When the Ca_{Ga}–Fe_{Ga} center in gallium(III) nitride (GaN) (charge -1, spin 5/2, about Cs symmetry, nucleus: Ga with 4 N at 1.95 to 1.96 Å, 3.16 Å from the atom with the most spin) is calculated with HSE06 hybrid DFT (remark: the isotropic part lacks core polarization), the A_iso(⁶⁹Ga) is 6.00 MHz and the ⁶⁹Ga anisotropic hyperfine parameter b (A∥ = a + 2b) is 0.83 MHz.